Within r2SCAN+rVV10 with HSE06 band edges, I41/amd Mg2NF(001) on I4mm Pb2ZrTiO6(110) [perovskite (100)] (remark: this method missed its lab check) is found to have a conduction offset (film less substrate) of 0.76 eV.
Rh2Sn (#62) was studied in r2SCAN + spin-orbit coupling, where its magnetic anisotropy constant equals 0.086 MJ/m³ and its magnetic anisotropy energy equals 0.013 meV per magnetic atom.
Within r2SCAN + spin-orbit coupling, BaTiIrO6 (#149) is found to have an orbital moments (spins along [−0.13 0 1], Ir) of -0.027 μB, an orbital moments (spins along [−0.13 0 1], O) of 0.015 μB, an orbital moments (spins along [1 0 0.10], Ir) of -0.021 μB and an orbital moments (spins along [1 0 0.10], O) of 0.011 μB.
Within DFT-r2SCAN, YIrGe (#129) is found to have a field gradient Vzz (Ir) of -5.74 ×10²¹ V/m², a field gradient's asymmetry (Ir) of 0.00, a quadrupole coupling size (Ir) of 113 MHz and a highest NQR line (Ir) of 56.6 MHz.
Within DFT-r2SCAN, Cu4Au2Al (#139) is found to have a field gradient Vzz (Au) of 17.7 ×10²¹ V/m² and a field gradient's asymmetry (Au) of 0.34.
Within DFT-r2SCAN, Sr2IrCuIn4 (#38) is found to have a field gradient Vzz (Ir) of 13.4 ×10²¹ V/m², a field gradient's asymmetry (Ir) of 0.26, a quadrupole coupling size (Ir) of 264 MHz and a highest NQR line (Ir) of 134 MHz.
Within r2SCAN+rVV10 with HSE06 band edges, a film of cubic zinc selenide (100) on orthorhombic zinc monoantimonide (100) (remark: this method missed its lab check) is found to have a conduction offset (film less substrate) of 0.38 eV.
Li4Ba3Sb4 (Immm) was studied in HSE06 + spin-orbit coupling, where its undoped Seebeck coefficient (600 K) equals -3 μV/K and its undoped Seebeck coefficient (900 K) equals -6 μV/K.
Within DD-RSH-CAM, In(i) in In3PO4 (#173) is found to have a transition level above valence band (+1/-1) of 1.00 eV and a transition level below conduction band (+1/-1) of 0.30 eV.
Si(i) in alpha-Si3N4 was studied in r2SCAN with HSE06 band edges, where its transition level below conduction band (-2/-4) equals 0.05 eV.
C40H16Br2N8O2 (#5) was studied in r2SCAN+rVV10 shifted to the HSE06 gap, where its onset of direct absorption at 10 per μm equals 2.74 eV and its direct absorption at 589 nm equals 4.3 per μm.
Iridium-193 Mössbauer spectra of Ti2IrSe6 (#12) was studied in r2SCAN+rVV10, where its quadrupole splitting (Ir) equals 1.92 mm/s, its field gradient Vzz (Ir) equals 12.4 ×10²¹ V/m² and its field gradient's asymmetry (Ir) equals 0.11.
Ca5P3 (#140) was studied in r2SCAN+rVV10, where its theoretical least direct gap equals 0.81 eV.
CaIrZn11 (#12) was studied in DFT-r2SCAN, where its field gradient Vzz (Ir) equals -1.73 ×10²¹ V/m² and its field gradient's asymmetry (Ir) equals 0.50.
a film of tetragonal bismuth oxyfluoride (001) on rhombohedral cadmium cyanamide (01-12) was studied in r2SCAN+rVV10 with HSE06 band edges (remark: this method missed its lab check), where its conduction offset (film less substrate) equals -1.59 eV.
CaCo2SiP (#107) was studied in DFT-r2SCAN, where its lowest plasmon equals 16.78 eV.
Ba6N3Br2Cl (#164) was studied in r2SCAN+rVV10, where its energy above hull equals 5 meV/atom.
Within r2SCAN + spin-orbit coupling, Ni4Sn (#74) is found to have a magnetic anisotropy constant of 0.18 MJ/m³, a magnetic anisotropy energy of 0.017 meV per magnetic atom, a magnetic anisotropy field of 1.5 T, a magnetic hardness parameter of 1.59 and a bound on the energy product of 18 kJ/m³.
The 193Ir Mössbauer spectrum of Sr2Rh3IrGe4 (P-4m2) was studied in DFT-r2SCAN, where its quadrupole splitting (Ir) equals 0.58 mm/s, its field gradient Vzz (Ir) equals 3.77 ×10²¹ V/m² and its field gradient's asymmetry (Ir) equals 0.00.
Within DFT-r2SCAN, TbIr4B4 (#86) is found to have a field gradient Vzz (Ir) of 11.7 ×10²¹ V/m², a field gradient's asymmetry (Ir) of 0.85, a quadrupole coupling size (Ir) of 230 MHz and a highest NQR line (Ir) of 128 MHz.
Within r2SCAN with HSE06 band edges, O(N) in Mg2ZnN2 (#139) (chemical potentials set by the host's decomposition products) (remark: further charges may be stable) is found to have a formation energy with Fermi level in mid gap of 0.56 eV.
Rb2KPa3S8 (#160) was studied in DFT-HSE06, where its theoretical least direct gap equals 0.29 eV.
Fe2NiGaN (#123) was studied in r2SCAN + spin-orbit coupling, where its magnetic anisotropy constant equals 0.70 MJ/m³ and its magnetic anisotropy energy equals 0.12 meV per magnetic atom.
Within r2SCAN+rVV10 with HSE06 band edges, a film of gallium selenide (0001) [P6_3/mmc] on rhombohedral bismuth telluride (0001) is found to have a valence offset (film less substrate) of -0.20 eV and a conduction offset (film less substrate) of 1.51 eV.
Within r2SCAN with HSE06 band edges, interstitial Bi in Bi2O2(SO4) (C2/c) is found to have a transition level below conduction band (+1/-1) of 0.97 eV.
Within r2SCAN + spin-orbit coupling, Fe2Si (#62) is found to have a magnetic anisotropy constant of 0.68 MJ/m³, a magnetic anisotropy energy of 0.073 meV per magnetic atom, a magnetic anisotropy field of 1.1 T, a magnetic hardness parameter of 0.60 and a bound on the energy product of 469 kJ/m³.
Within r2SCAN+rVV10, CsSmSiS4 (P212121) is found to have a rms displacement at 298 K (Cs, a) of 0.208 Å, a rms displacement at 298 K (Cs, b) of 0.140 Å, a rms displacement at 298 K (Cs, c) of 0.124 Å, a rms displacement at 298 K (Sm, a) of 0.098 Å, a rms displacement at 298 K (Sm, b) of 0.104 Å and a rms displacement at 298 K (Sm, c) of 0.108 Å.
Within r2SCAN shifted to the HSE06 gap, RbOsV2O8 (P-1) is found to have a refractive index at 589 nm (perpendicular to the ab plane) of 2.19, a refractive index at 589 nm (at 23° from b) of 2.40 and a refractive index at 589 nm (at 49° from a) of 2.93.
Mn6RuIr (P4/m) was studied in r2SCAN + spin-orbit coupling, where its magnetic anisotropy constant equals -2.30 MJ/m³ and its magnetic anisotropy energy equals -0.26 meV per magnetic atom.
a film of tetragonal CdZnTe2(100) [zincblende (110)] on tetragonal bismuth oxyfluoride (001) was studied in r2SCAN+rVV10 with HSE06 band edges (remark: this method missed its lab check), where its conduction offset (film less substrate) equals 0.23 eV.
Ti(Si) in La2Ti2SiO9 (#12) (growth conditions giving the lowest defect formation energy) was studied in r2SCAN with HSE06 band edges, where its formation energy with Fermi level at valence band top (charge 0) equals 0.62 eV.
Gd(Dy) in Dy3CuGeSe7 (#173) (growth conditions giving the lowest defect formation energy) was studied in r2SCAN with HSE06 band edges, where its formation energy with Fermi level at valence band top (charge 0) equals -0.04 eV.